First-principles data

1. AlHMe2 adsorbed on α-quartz SiO2(0001) with 9.7 geminal silanols per nm², coverage 0.70 per nm², intact: r2SCAN+rVV10 deformation energy of the surface 0.43 eV, deformation energy of the adsorbate 0.29 eV, interaction energy of the deformed adsorbate and surface -1.95 eV, nonlocal dispersion term of the adsorption energy -0.24 eV
2. H2O adsorbed on hydroxylated monoclinic HfO2(-111), with 2.3 terminal OH, 2.3 bridging OH and 2.3 H2O per nm², coverage 0.76 per nm², intact: r2SCAN+rVV10 deformation energy of the surface 0.47 eV, deformation energy of the adsorbate 0.06 eV, interaction energy of the deformed adsorbate and surface -1.63 eV, nonlocal dispersion term of the adsorption energy -0.15 eV, zero-point energy change on adsorption 0.12 eV, highest harmonic wavenumber of the adsorbate 3726 cm-1
3. MeCHO adsorbed on β-Si3N4(0001) with 6.0 F and 6.0 NH per nm², coverage 0.67 per nm², intact: r2SCAN+rVV10 deformation energy of the surface 0.05 eV, deformation energy of the adsorbate 0.01 eV, interaction energy of the deformed adsorbate and surface -0.58 eV, nonlocal dispersion term of the adsorption energy -0.19 eV
4. CF4 on amorphous InGaZnO4 with 6.9 OH/nm², coverage 0.86 per nm², intact: r2SCAN+rVV10 (remark: one small patch, and a learned potential made the glass; the surface is metastable, as it has a lower form) deformation energy of the surface 0.00 eV, deformation energy of the adsorbate 0.01 eV, interaction energy of the deformed adsorbate and surface -0.36 eV, nonlocal dispersion term of the adsorption energy -0.21 eV, zero-point energy change on adsorption 0.01 eV, highest harmonic wavenumber of the adsorbate 1262 cm-1
5. ZrCp(NMe2)3 adsorbed on Si(100)-(2×1), with one OH and one H on each dimer, and every OH on the same side of the row, coverage 0.85 per nm², intact: r2SCAN+rVV10 (remark: at best metastable, as a reacted form is lower in r2SCAN+rVV10) deformation energy of the surface 0.34 eV, deformation energy of the adsorbate 0.14 eV, interaction energy of the deformed adsorbate and surface -1.49 eV, nonlocal dispersion term of the adsorption energy -0.57 eV
6. atomic O adsorbed on a-Al2O3 with 7.2 OH nm⁻², coverage 0.90 per nm²: r2SCAN+rVV10 (remark: one small patch, and a learned potential made the glass; the surface is metastable, as it has a lower form; at best metastable, as a reacted form is lower in r2SCAN+rVV10; a bond of the surface opens) deformation energy of the surface 1.48 eV, interaction energy of the deformed adsorbate and surface -3.33 eV, nonlocal dispersion term of the adsorption energy -0.10 eV, zero-point energy change on adsorption 0.09 eV, highest harmonic wavenumber of the adsorbate 876 cm-1
7. TMGa on the bare InP(110) surface, coverage 0.68 per nm², intact: r2SCAN+rVV10 (remark: at best metastable, as a reacted form is lower in r2SCAN+rVV10) deformation energy of the surface 0.16 eV, deformation energy of the adsorbate 0.47 eV, interaction energy of the deformed adsorbate and surface -1.87 eV, nonlocal dispersion term of the adsorption energy -0.37 eV
8. Mo(CO)6 adsorbed on hydroxylated monoclinic ZrO2(-111), with 4.5 bridging OH per nm², coverage 0.75 per nm², intact: r2SCAN+rVV10 deformation energy of the surface 0.03 eV, deformation energy of the adsorbate 0.03 eV, interaction energy of the deformed adsorbate and surface -0.78 eV, nonlocal dispersion term of the adsorption energy -0.43 eV
9. TiBr4 adsorbed on bare Ge(100), with buckled dimers (p(2×2)), coverage 0.78 per nm², intact: r2SCAN+rVV10 deformation energy of the surface 0.51 eV, deformation energy of the adsorbate 1.62 eV, interaction energy of the deformed adsorbate and surface -3.58 eV, nonlocal dispersion term of the adsorption energy -0.51 eV, zero-point energy change on adsorption 0.00 eV, highest harmonic wavenumber of the adsorbate 361 cm-1
10. atomic N adsorbed on fluorinated anatase TiO2(101), with 5.2 terminal F and 5.2 bridging F per nm², coverage 0.86 per nm²: r2SCAN+rVV10 (remark: a bond of the surface opens) deformation energy of the surface 3.82 eV, interaction energy of the deformed adsorbate and surface -4.85 eV, nonlocal dispersion term of the adsorption energy -0.13 eV, zero-point energy change on adsorption 0.11 eV, highest harmonic wavenumber of the adsorbate 1331 cm-1